Simulation summary

Compound & Case & Theory & Remark & Molecular adsorption energy, E(surface + molecule) − E(surface) − E(molecule) [eV] \\
\hline
pristine Ru(0001) & H2 adsorbed on a full inhibitor layer of methanesulfonic acid (bound by MeSO3H → CH3SO3* + ½ H2; 5.7 per nm²), A = 1.57 nm² per cell & RPBE//r2SCAN+rVV10 & r2SCAN+rVV10 missed its lab check on layers' densities and losses; the reference surface relaxed to a lower form & -0.16 \\
Si(100)-2×1 fully covered by H–Si–Si–NH2 dimers with the same orientation along the row & aniline adsorbed, A = 1.18 nm² per cell & ωB97M-V//r2SCAN+rVV10 & not checked against measurements & -0.68 \\